## (01-18)-oriented Ta9C2N7 surface (space group R-3m, rhombohedral)
r2SCAN meta-GGA results
electron work function: 4.12 eV